Formula, Symmetry, Theory, Optical absorption edge at 1 μm⁻¹ (direct transitions only) [eV], Calculated onset energy in excess of the band gap E_g [eV], Optical absorption edge at 10 μm⁻¹ (direct transitions only) [eV], α_dir(589 nm) [per μm], Theoretical maximum power conversion efficiency of a 0.5 μm thick solar cell from direct absorption [%]
Cs3BaNi2F9, P-3m1, r²SCAN+U shifted to the HSE06 gap, 6.60, 0.20, 6.69, 0.00, 0.0
ordered Ba0.75Sr2.25AlO4F, P422, r²SCAN shifted to the HSE06 gap, 6.51, 0.46, 7.07, 0.00, 0.0